Simulation summary

Ge2SeTe (space group Cm), +1% biaxial strain in the (010) plane by SevenNet-l3i5 (machine-learned potential) -> total energy per atom referenced to zero strain 0.895 meV atom⁻¹, average in-plane stress (σxx + σyy)/2 (tensile > 0) 0.541 GPa
PbMg₂SeTe₂ (space group Imm2, #44), +1% axial strain in the [010] direction by GGA-PBEsol -> total energy per atom referenced to zero strain 0.194 meV atom⁻¹, axial stress under uniaxial loading (tensile positive) 0.177 GPa
CuZn3Sn2 (space group Pmm2), +1.5% biaxial strain in the (100) plane, other dimensions held by SevenNet-0 (machine-learned potential) (remark: doubtful: it relaxed to a cell whose proportions differ from the given one's by over 8%) -> total energy per atom referenced to zero strain 2.907 meV atom⁻¹, average in-plane stress (σxx + σyy)/2 (tensile > 0) 1.493 GPa
Pb₂SnS₂Te (space group Immm, #71), biaxial ε∥ = -4.5%, (001) plane by GGA-PBEsol -> total energy per atom referenced to zero strain 36.09 meV atom⁻¹, average in-plane stress (σxx + σyy)/2 (tensile > 0) -4.173 GPa